DFT results

Formula; Space group; System; Functional; Reductive stability limit versus lithium metal [V]; Li capacity of the first reduction step [mAh/g]
β-vanadium pentoxide; P21/m, #11; metal: Li; r2SCAN+rVV10; 3.46; 65